formula	space group	case	functional	remark	result
monoclinic HfO2	P21/c	P on O's site, on the O site with 3 Hf neighbours at a mean 2.08 Å, net spin 1 μB at charge +2 and 0 μB at charge +1, in a metastable form at charge +1	HSE	it has rearranged away from the named sites; one charge is never the lowest (negative U)	mass-weighted displacement ΔQ between the charge states (+2/+1) 2.35 amu^½ Å; largest displacement of an atom between the charge states (+2/+1) 0.19 Å
beta-trisilicon tetranitride	-	silicon-site chromium (CrSi), spin magnetic moments of 1 and 2 μB in charge states +1 and 0, respectively	HSE	-	mass-weighted displacement ΔQ between the charge states (+1/0) 0.84 amu^½ Å; largest displacement of an atom between the charge states (+1/0) 0.08 Å